a regular Ge-Ge bond near the interface of nitrided GeO2 on Ge(001) (1.1 Å into the Ge from interface 2, total charge 0, reaction: among the atoms of Ge-Ge + NH3, a step that breaks Ge-N, Ge-Ge and N-H and forms Ge-H, Ge-H, Ge-O and Ge-N) was studied in r2SCAN (remark: one path at one site in one model; an end point may not be fully relaxed; the path dips below its start; not checked against measurements), where its ΔE<sub>rxn</sub> equals 0.75 eV.